{"formula": "trigonal Cs2Sr7", "sg": "P-3m1, No. 164", "xc": "r2SCAN+rVV10", "maximum local moment m_max [μB]": 0.16, "saturation magnetisation μ_0M_s [T]": 0.02, "absolute DOS spin polarization at EF [%]": 6}